Calculated properties

At the r2SCAN+rVV10 with HSE06 band edges level, Ba$_3$As$_2$O$_8$ (01-12) [R-3m] deposited on SrF$_2$ (110) [Fm-3m] shows a valence offset (film less substrate) of 2.41 eV and a conduction offset (film less substrate) of -0.39 eV.